substitutional Ni on Al sites at the θ-CuAl2 (112)[1-10] symmetric tilt boundary, 1.21 solute atoms per nm² by RPBE (remark: not checked against measurements; may include another fault beside the boundary; a lower structure may exist) -> segregation energy from the same sort of site in bulk CuAl2 (negative if bound) at the most stable site -0.96 eV